Computed values

PBEsol on HSE06 geometries predicts that Al on Si's site next to Al on Si's site in β-Si3N4 (P63/m) (charge -1, spin 1/2, about Cs symmetry, nucleus: N with 1 Si at 1.73 Å and 2 Al at 1.87 Å, with the most spin) has an isotropic ¹⁴N hyperfine coupling a of 14.2 MHz, an axial ¹⁴N hyperfine coupling b (A∥ = a + 2b) of 28.1 MHz, a quadrupole coupling eQVzz/h of ¹⁴N of 3.65 MHz and a net spin on the atom (in its Voronoi cell) of 0.588 electrons.
LAK on r2SCAN geometries gives an O atom (bonded to 1 In and 2 Zn; to 2 In and 2 Zn without the defect; 3.30 Å from the defect) at an O vacancy (charge 0; the missing O was bonded to 2 In and 2 Zn; nearest metals In at 1.7 Å, Zn at 1.7 Å, In at 2.4 Å, Zn at 2.7 Å and Zn at 3.1 Å) in amorphous In-Ga-Zn oxide (In:Ga:Zn = 5:1:6) (remark: such values missed their lab check; a learned potential made the glass) a quadrupole coupling C_Q of ¹⁷O of 0.97 MHz.